K2Mg2Si2O7 (P-31m) was studied in r2SCAN meta-GGA, where its volume equals 11.3 Å³/atom.

Sn3WO6 (C2/c) was studied in r2SCAN meta-GGA, where its magnetization M equals 0.00 μB per atom.

Within r2SCAN meta-GGA, Y2Zn3 (Cmcm) is found to have a heat of formation of -0.40 eV atom⁻¹.

Within r2SCANh, AgZn2BO4 (I-42m) is found to have a calculated direct band gap of 2.78 eV, a density of 6.31 g/cm3 and an E_compound − E_competing phases of 43 meV atom⁻¹.

Lu3Ni6Al2 (Im-3m) was studied in r2SCAN meta-GGA, where its calculated band gap equals 0.00 eV.

Within Boltzmann equation in the hybrid HSE06, CsMgVF6 (Imma) (temperature: 300) (remark: without scattering by spins) is found to have a direction-averaged lattice thermal conductivity κ_lat at 300 K from the HSE06 phonon BTE of 1.61 W/mK, a LTC in the most thermally resistive direction at 300 K from the phonon Boltzmann equation at the HSE06 level of 1.47 W/mK and a ratio of largest to smallest principal lattice thermal conductivity at 300 K from the phonon Boltzmann equation at the HSE06 level of 1.21.

Ca2In3Sn3 (R-3m) was studied in r2SCAN meta-GGA, where its density equals 6.16 g/cm3, its E_compound − E_competing phases equals 54 meV atom⁻¹, its cohesion energy equals 3.01 eV atom⁻¹ and its D(E_F) equals 0.37 per eV per atom.

Within r2SCAN meta-GGA, FeB-type titanium monosilicide (Pnma) is found to have a hyperbolic bandwidth of 0.00 eV, a CIELAB chroma C*_ab of 4, a perceptual lightness L* of 76, a CIELAB a* of 1, a b* component in CIE L*a*b* color space of 4 and a smallest eigenvalue of the plasma frequency tensor of 2.49 eV.

Pt2S3 (R-3m) was studied in r2SCAN+D4, where its magnetization M equals 0.00 μB per atom.

Within r2SCAN meta-GGA, Ti4WC5 (R-3m) is found to have a magnetization M of 0.00 μB per atom.

Within r2SCAN meta-GGA, HfZr2N4 (Pnma) is found to have a clamped-ion permittivity ε_∞ computed with the r2SCAN functional of 11.14.

BiInTa2O8 (P-1) was studied in r2SCAN+rVV10, where its magnetization M equals 0.00 μB per atom.